Cu2 P1 S4 (#121) / PBEsol / lowest q = 0 optical phonon frequency ν_opt (minus sign if imaginary) 96.95 cm^-1 / ab-plane electron-phonon resistivity at 300 K 103.3 uOhm cm / 300 K lattice-scattering resistivity along c 162.7 uOhm cm / electron-phonon mass enhancement parameter λ 0.567 / electron mean free path at 300 K 1.823 nm
ScRhFeCd (F-43m) / PET-OMat-S (machine-learned potential) / lowest q = 0 optical phonon frequency ν_opt (minus sign if imaginary) 118.5 cm^-1
ordered PbSe₀.₅Te₀.₅ (#25) / HSE06 / lowest q = 0 optical phonon frequency ν_opt (minus sign if imaginary) -45.05 cm^-1
Cs1 Rb1 S1 Zn1 (#216) / r2SCAN / lowest q = 0 optical phonon frequency ν_opt (minus sign if imaginary) 55.96 cm^-1 / relative permittivity εr (electronic contribution, averaged over directions) 5.619 / directionally averaged long-wavelength refractive index 2.370 / double refraction (ne − no) 0.000
F6 Pt1 Zr1 (#148) / PBEsol / lowest q = 0 optical phonon frequency ν_opt (minus sign if imaginary) -55.97 cm^-1
Ag1 Cs1 Po1 (#129), +3% biaxial (001) strain at constant perpendicular cell length / HSE06 / lowest q = 0 optical phonon frequency ν_opt (minus sign if imaginary) 25.80 cm^-1
SnPb4Se2Te3 (R3m) / PBEsol / lowest q = 0 optical phonon frequency ν_opt (minus sign if imaginary) 32.10 cm^-1
Mg5 Te6 Zn1 (#162), +2% [0001] uniaxial strain, lateral dimensions fixed / PBEsol / lowest q = 0 optical phonon frequency ν_opt (minus sign if imaginary) 50.79 cm^-1